Crystal  Method  Remark  Log10 of the forward rate constant in s⁻¹ (200 °C)  Log10 of the forward rate constant in s⁻¹ (300 °C)  Log10 of the forward rate constant in s⁻¹ (400 °C)  Log10 of the backward rate constant in s⁻¹ (300 °C, per site at unit coverages)
*N(CH3)2 → *CH3NCH2 + *H over Mo(110)  harmonic transition-state theory on optB88-vdW//rev-vdW-DF2  the same calculation in rev-vdW-DF2 missed its lab check on barriers  5.9  7.1  8.0  0.2
*RuF2 → *RuF + *F over Ru(0001)  harmonic transition-state theory on r²SCAN+rVV10//rev-vdW-DF2  the same calculation in rev-vdW-DF2 missed its lab check on barriers  11.1  11.5  11.7  7.6